First-principles data

- C vacancy near the interface of SiO2 on 4H-SiC(11-20), 2.2 Å inside the 4H-SiC as measured from interface 2, site with 4 bonds to Si: DFT-HSE06 (remark: one site in one model; shallow levels aren't counted; the defect moves or rebonds away from this site) q(E_F = E_VBM), 4H-SiC 2 e, equilibrium defect charge with E_F aligned to the bottom of the conduction band of 4H-SiC 0.00 e